First-principles data

Compound & Space group & Functional & Result \\
\hline
C24H42As2Cl2Pt & P-1 & r2SCAN+rVV10 & bulk modulus 12 GPa \\
NiScAs$_{2}$ & P4/nmm & DFT-r2SCAN & volume 16.4 Å³/atom \\
Tl3Bi2MnSe6 & C2/m & r2SCAN+rVV10 & sizes of spin moments (with spin-orbit coupling, Mn) 4.15 μB; net spin moment (with spin-orbit coupling) 4.13 μB per formula unit \\
InCuSc$_{2}$ & P4/mmm & DFT-r2SCAN & interband ε2 (3 eV) 12; interband ε2 (5 eV) 10 \\
CuCa$_{2}$O$_{2}$F$_{2}$ & I4/mmm & r2SCAN shifted to the HSE06 gap & refractive index at 589 nm (across c) 2.32; refractive index at 589 nm (along c) 1.67 \\
Al$_{2}$GaMg$_{5}$ & Cmcm & DFT-r2SCAN & electrons per atom (filled shells, Ga 4s) 1.4; band centre from the Fermi level (filled shells, Ga 4s) -5.93 eV; electrons per atom (filled shells, Ga 4p) 2.7; band centre from the Fermi level (filled shells, Ga 4p) -3.57 eV; electrons per atom (filled shells, Al 3p) 2.8; band centre from the Fermi level (filled shells, Al 3p) -3.21 eV \\
Cu$_{2}$Mg$_{2}$SbAs & Pm & DFT-r2SCAN & states at the Fermi level per eV per atom of its element (Cu 3d) 0.031; states at the Fermi level per eV per atom of its element (Sb 5s) 0.008; states at the Fermi level per eV per atom of its element (Sb 5p) 0.087; states at the Fermi level per eV per atom of its element (As 4s) 0.011; states at the Fermi level per eV per atom of its element (As 4p) 0.077 \\
In$_{2}$Mg$_{2}$S$_{5}$ & R3m & r2SCAN+rVV10 & energy above hull 117 meV/atom; cohesive energy 3.78 eV/atom; density 3.50 g/cm³ \\
Rb3LiNp2S6 & C2/m & r2SCAN+rVV10 & calculated band gap 1.14 eV \\
BiLa$_{3}$N & P$\bar{1}$ & r2SCAN+rVV10 & electrons per atom (filled shells, La 5d) 1.9; band centre from the Fermi level (filled shells, La 5d) -2.04 eV; electrons per atom (filled shells, La 4f) 0.2; band centre from the Fermi level (filled shells, La 4f) -1.93 eV; electrons per atom (filled shells, Bi 6s) 1.6; band centre from the Fermi level (filled shells, Bi 6s) -10.85 eV \\
Rb$_{2}$GeB$_{4}$O$_{9}$ & P2$_{1}$ & r2SCAN + spin-orbit coupling & valence spin splitting 0.00 meV; conduction spin splitting 0.00 meV \\
Cr$_{2}$As & P$\bar{6}$2m & DFT-r2SCAN & wavelength (dip in reflectance) 490 nm; reflectance (dip in reflectance) 42 % \\
ScTm$_{3}$Na$_{4}$Te$_{8}$ & R$\bar{3}$m & r2SCAN+rVV10 & electron density of states mass 1.7 m_e; effective density of conduction states at 300 K 5.4e+19 per cm³; distance to the next conduction band 0.00 eV; hole mass 0.48 m_e; hole density of states mass 1.0 m_e; effective density of valence states at 300 K 2.6e+19 per cm³ \\
Cu$_{3}$Na$_{3}$Sb$_{2}$ & R$\bar{3}$m & DFT-HSE06 & calculated band gap 0.83 eV \\
CoCrTi & Imma & DFT-r2SCAN & states at the Fermi level per eV per atom of its element (Ti 3d) 0.81; states at the Fermi level per eV per atom of its element (Cr 3d) 0.71; states at the Fermi level per eV per atom of its element (Co 3d) 0.64 \\
C$_{2}$H$_{4}$O & P2$_{1}$/c & r2SCAN+rVV10 & shear modulus 6.3 GPa; Young's modulus 16.0 GPa; Poisson ratio 0.28; density 1.27 g/cm³; hydrostatic bulk modulus 12.0 GPa; universal anisotropy index 0.65 \\